DFT results

At the r²SCAN level, InGaAlP3 [No. 8] shows a mean atomic volume of 22.0 A^3/atom.
At the r²SCAN level, Mn2V2O7 (manganese pyrovanadate) [No. 12] shows a net magnetization of 0.91 μB/atom.
At the PBE level, ordered In0.25Ga0.75As0.5Sb0.5 [No. 8] (remark: doubtful: it includes the strain energy of another functional's geometry) shows an E_f of -0.20 eV/atom.
According to optB86b-vdW, a neutral vacancy on the Si sublattice (site 5 of 5) in Ge7Si5 [No. 146] (24-atom cell, Ge-rich) (remark: doubtful: it includes the strain energy of another functional's geometry) has an energy of formation of 2.41 eV.
According to PBEsol, a (010)-oriented surface of TiRuO4 [No. 65] (9.9 Å film) has a work function φ of 5.51 eV.
At the LDA level, a Sb atom occupying a Sn lattice site (site 2 of 2) in PbSn4Te5 [No. 139] (12.5% Sb) shows a calculated gap between the highest occupied and lowest unoccupied levels of 0.000 eV.
According to PET-MAD-S 1.6 (machine-learned potential), a (110)-oriented surface of rock-salt barium telluride [No. 225] (12.5 Å film) has a γ_surf of 0.59 J m⁻².
At the PBEsol level, Cd substituting for In in InAs [I-4m2] (under -1.5% of biaxial strain in the (001) plane, 25% Cd) shows a lattice constant a of 4.243 Å, a lattice parameter c of 6.174 Å, an average distance from the impurity site to the 4 nearest atoms of 2.613 Å and a change in average atomic volume of -0.192 %.
At the PBE level, Ge3N4 [I-43d] shows a lattice constant a of 6.874 Å.
According to HSE06@PBE, a (11-20)-oriented surface of MgGeN2 (magnesium germanium nitride) [No. 156] (6.5 Å film) has an ionization energy of 5.99 eV.
At the PBE level, a (110)-oriented surface of β-brass (CuZn) [No. 221] (12.4 Å film) (remark: doubtful: it includes the strain energy of another functional's geometry) shows a γ_surf of 1.44 J m⁻².
According to r2SCAN+D3(BJ), substitutional Bi in trigonal tellurium [No. 154] (1 in 27) has a calculated gap between the highest occupied and lowest unoccupied levels of 0.000 eV.
At the PBE level, CdZnGeO4 [No. 51] shows an E_f of -1.34 eV/atom.
At the r2SCAN+D3(BJ) level, Na3Li5Se4 [P-43m] shows a transverse elastic wave velocity in the polycrystal of 2.361 km s⁻¹ and an elastic Debye temperature θD of 286.3 K.
According to r²SCAN, a neutral Li interstitial in AlF3 [Pm-3m] (32-atom cell, F-rich) has an energy of formation of 2.77 eV.
At the PBEsol level, Hf2TiSi3O12 [No. 3] shows a me* of 2.44 m₀.
At the PBE level, a (111)-oriented slab of Ni3Fe (about 8 Å thick, with Co for the outermost Ni) shows an electronic density of states near the Fermi level (within about 0.2 eV) of 1.006 states/eV per atom and a maximum site-projected spin moment of 2.817 μB.
Experiment gives PdSe (P42/m) a = 6.73, c = 6.91 Å (B34). At the PBE level, PdSe (palladium(II) selenide) [No. 84] shows a lattice constant a of 6.839 Å and a lattice parameter c of 7.009 Å.
According to BLYP, Si8Ge6SnC [No. 8] (remark: doubtful: it includes the strain energy of another functional's geometry) has an E_f of 0.27 eV/atom.
According to PBEsol, CdAl2S2O2 [No. 74] has an E_f of -1.57 eV/atom.
At the PBEsol level, a Li atom occupying an Ag lattice site (next to 8 Ag, 2 Au and 2 Sn) in AuAg9InSn [No. 6] (1 in 18) shows an electronic density of states near the Fermi level (within about 0.4 eV) of 0.288 states/eV per atom.
At the HSE06@PBE level, a (11-20)-oriented surface of ordered Cs0.5Rb0.5I [No. 166] (10.8 Å film) shows an EA of 1.59 eV.
According to PBEsol, a neutral native N interstitial in ordered Mg0.75Zn0.25SiN2 [No. 1] (32-atom cell) has a largest displacement of a host atom of 0.730 Å.
At the PBE0 level, ordered CdSe0.75S0.25 [No. 215] (remark: doubtful: it includes the strain energy of another functional's geometry) shows a mixing energy relative to CdSe and CdS in the F-43m structure of 4.402 meV atom⁻¹.